First-principles data

compound, space group, functional, energy difference E(lowest other structure found) − E(crystal) with both relaxed by an ML potential instead of DFT [meV per atom]
Sn₄AuRb₅, Cc, a learned potential, -10